{"formula": "intermetallic Sc₂Ni₃Sn₂", "sg": "R3m, No. 160", "case": "neutral Ni vacancy defect (VNi) (11-fold site), 28-atom cell", "xc": "r²SCAN", "mean outward shift of the defect site's first shell of neighbours [Å]": -0.012, "largest shift of a host atom [Å]": 0.131}
{"formula": "AlB₃N₄", "sg": "R3m, No. 160", "case": "As substitutional on N (AsN) (site 2 of 4), 6.25% As", "xc": "r²SCAN", "lattice constant a [Å]": 2.761, "lattice constant c [Å]": 27.17, "mean distance from the doped site to its 3 nearest neighbours [Å]": 1.913, "change in volume per atom [%]": 6.714}
{"formula": "titanium gallium antimonide Ti₅GaSb₂", "sg": "I4/mcm, No. 140", "case": "neutral Ga antisite on the Ti site (GaTi) (6-fold site), 32-atom cell, from the pure elements", "xc": "PET-OMat-S (machine-learned potential)", "formation energy [eV]": 1.3}
{"formula": "LaZnNiGe2", "sg": "I-4m2", "xc": "r²SCAN", "formation energy [eV/atom]": -0.6}
{"formula": "intermetallic La₃NiCu₃", "sg": "C2/m, No. 12", "xc": "PET-OMat-S (machine-learned potential)", "bulk modulus [GPa]": 55}
{"formula": "titanium tin bismuth nitride Ti₄SnBiN₂", "sg": "P-6m2, No. 187", "xc": "MACE-MPA-0 (machine-learned potential)", "volume [Å³/atom]": 15}
{"formula": "intermetallic Sc₄Ir₃Ni", "sg": "I4/mmm, No. 139", "case": "Co substitutional on Ir (CoIr) (site 1 of 2), 1 in 12", "xc": "GGA-PBEsol", "density of states within about 0.4 eV of the Fermi level [states/eV per atom]": 0.446}
{"formula": "zirconium zinc nitride Zr₄ZnN₃", "sg": "P6₃/mmc, No. 194", "case": "Ni substitutional on Zn (NiZn), 1 in 6", "xc": "MACE-MPA-0 (machine-learned potential)", "substitution energy [eV]": 0.3}
{"formula": "YNi2In", "sg": "P63/mmc", "case": "neutral Ni vacancy, 32-atom cell", "xc": "GGA-PBEsol", "density of states within about 0.4 eV of the Fermi level [states/eV per atom]": 0.693}
{"formula": "hafnium nickel silicide HfNiSi₃", "sg": "Cmmm, No. 65", "case": "(010) slab, 10.1 Å film", "xc": "HISS", "density of states within about 0.2 eV of the Fermi level [states/eV per atom]": 0.339}
{"formula": "cadmium zinc sulfide Cd₃ZnS₄", "sg": "Pm, No. 6", "case": "neutral Cd vacancy defect (VCd) (site 2 of 6), 32-atom cell", "xc": "CAM-B3LYP", "remark": "doubtful", "net spin moment of the cell [μB]": 2}
{"formula": "intermetallic Ca₂Ag₄Al₅", "sg": "Fmmm, No. 69", "case": "neutral native Ca interstitial (Caᵢ), 33-atom cell", "xc": "r²SCAN", "density of states within about 0.4 eV of the Fermi level [states/eV per atom]": 0.321}
{"formula": "TiNa₂TeO₆", "sg": "R3, No. 146", "xc": "PBEsol+DMFT", "largest lasting moment of a d shell in the paramagnet [μB]": 0.022, "largest instantaneous moment of a d shell [μB]": 1.150}
{"formula": "Bi₄SeS₂", "sg": "R-3m, No. 166", "case": "neutral S antisite on the Se site (SSe), 28-atom cell, from the pure elements", "xc": "r2SCAN+D3(BJ)", "formation energy [eV]": -0.1}
{"formula": "Pd3In", "sg": "Pm-3m", "xc": "SOGGA", "density of states within about 0.4 eV of the Fermi level [states/eV per atom]": 0.765}
{"formula": "francium silver fluoride FrAgF₅", "sg": "C2/m, No. 12", "case": "(100) slab, 8.9 Å film", "xc": "HSE", "theoretical band gap [eV]": 0.0}